{"formula": "Sn2SrAs2", "sg": "#166", "xc": "r²SCAN", "density [g/cm³]": 5.62, "energy above competing phases [meV/atom]": -20, "cohesive energy [eV/atom]": 3.44, "states at Fermi level [per eV per atom]": 0.01}
{"formula": "MgGa2SiN4", "sg": "I-42m", "xc": "r²SCAN", "density [g/cm³]": 4.69, "energy above competing phases [meV/atom]": 29, "cohesive energy [eV/atom]": 4.87}
{"formula": "Cu2MgAl3PS5", "sg": "P-4", "case": "carriers: both", "xc": "HSE06 with spin-orbit coupling where it matters, over all directions", "electron effective mass [m_e]": 0.49}
{"formula": "BiAg3S3", "sg": "#161", "xc": "HSE06", "formation energy [eV/atom]": -0.2}
{"formula": "Zn2NH2F3", "sg": "#59", "xc": "r2SCAN+rVV10", "hole self-trapping energy [eV]": 0.92, "depth of the self-trapped hole's level [eV]": 2.06}
{"formula": "RbZr2Ir3Pd2Al2As2", "sg": "P-3m1", "xc": "r²SCAN", "magnetic moment [μB/atom]": 0.0}
{"formula": "Cu2BiSbS4", "sg": "#156", "case": "(01-14) slab", "xc": "r2SCAN+D4", "surface energy [J/m2]": 0.4}
{"formula": "iron monoaluminide (FeAl)", "sg": "#74", "case": "(0 0 1) slab", "xc": "r²SCAN", "surface energy [J/m2]": 1.7}
{"formula": "Zr2N", "sg": "#141", "xc": "r²SCAN", "shear modulus [GPa]": 92, "Young's modulus [GPa]": 234}
{"formula": "CdCu2SiTe2S2", "sg": "#5", "xc": "HSE06", "formation energy [eV/atom]": -0.4}
{"formula": "PbCu16Be7Ge8Te32", "sg": "P1", "xc": "HSEsol", "formation energy [eV/atom]": -0.2}
{"formula": "BeTm2O4", "sg": "#62", "xc": "r²SCAN", "volume [Å³/atom]": 12}
{"formula": "Ga4Cr", "sg": "#229", "xc": "r²SCAN", "shear modulus [GPa]": 74, "Young's modulus [GPa]": 178}
{"formula": "Pd3Cu2Au4Sn", "sg": "Cmmm", "xc": "r2SCAN+rVV10", "bulk modulus [GPa]": 168}
{"formula": "TaTi3O2", "sg": "#63", "case": "(0 1 0) slab", "xc": "r²SCAN", "work function [eV]": 3.5}
{"formula": "TaAl3N4", "sg": "#194", "xc": "r²SCAN", "mean linear thermal expansion at 300 K in the full quasi-harmonic approximation by r2SCAN [10⁻⁶/K]": 6.5, "share of the positive part of the expansion at 300 K that modes with a negative Grüneisen parameter cancel, by r2SCAN [%]": 0.00, "lowest thermal expansion in any direction at 300 K by r2SCAN [10⁻⁶/K]": 6.1, "highest thermal expansion in any direction at 300 K by r2SCAN [10⁻⁶/K]": 7.0}